{"compound": "Pb₃Sn₃S₂Se₄ (10-10)", "space_group": "P-3m1", "system": "3.6-Å-thick slab", "method": "HSE06", "electron affinity χ [eV]": 3.64}